Calculated properties

tetragonal MnSi<sub>2</sub> (I4/mcm) was studied in DFT-LDA, where its heat of formation equals -0.33 eV/atom.
monoclinic In<sub>2</sub>Ga<sub>2</sub>PAs<sub>3</sub> (Pm) was studied in GGA-PBEsol, where its heat of formation equals -0.24 eV/atom.
Within optB88-vdW, trigonal InSc<sub>5</sub>N<sub>5</sub>Sb (P3m1) is found to have a heat of formation of -1.56 eV/atom.
cubic K<sub>2</sub>CuGaCl<sub>6</sub> (Fm-3m) was studied in GGA-PBEsol, where its heat of formation equals -1.36 eV/atom.